Sr4SeS3 [Pm-3m] by GGA-PBEsol -> incompressibility 51 GPa
ordered In0.5Al0.125Ga0.375As0.5Sb0.5 [R3m, no. 160] by PET-MAD-S 1.6 (machine-learned potential) -> incompressibility 52 GPa
As4VY [Pmn2_1, no. 31] by PET-OMat-S (machine-learned potential) -> incompressibility 88 GPa
Cd2HgSe3 [P3m1, no. 156] by Stillinger-Weber (force field) -> incompressibility 53 GPa
MgS2SeZn2 [P3m1, no. 156] by PET-OMAD-S (machine-learned potential) -> incompressibility 63 GPa
Mg3Sn [P6_3/mmc, no. 194] by PET-OMat-S (machine-learned potential) -> incompressibility 42 GPa
HgS4Se2Zn5 [Cm, no. 8] by PET-OMAD-S (machine-learned potential) -> incompressibility 68 GPa
MoO8Ta2V [Cm, no. 8] by SevenNet-0 (machine-learned potential) -> incompressibility 138 GPa
Cd4HgMgS6 [Cm, no. 8] by SevenNet-0 (machine-learned potential) -> incompressibility 52 GPa
ScVTa2O8 [Imm2] by MACE-MPA-0 (machine-learned potential) -> incompressibility 200 GPa
ordered CuBr0.5Cl0.5 [P-4m2, no. 115] by GGA-PBEsol -> incompressibility 58 GPa
ordered InAs0.75Sb0.25 [P-43m, no. 215] by r²SCAN -> incompressibility 53 GPa
ordered Mg0.5Zn0.5In2O4 [F-43m, no. 216] by MACE-MPA-0 (machine-learned potential) -> incompressibility 130 GPa
Al3As3Ga3PSb2 [P31m, no. 157] by GGA-PBEsol -> incompressibility 67 GPa
Ba4Zr2SnPbO12 [I4/mmm] by SevenNet-0 (machine-learned potential) -> incompressibility 132 GPa
GeSeTh [I4/mmm, no. 139] by PET-OMat-S (machine-learned potential) -> incompressibility 87 GPa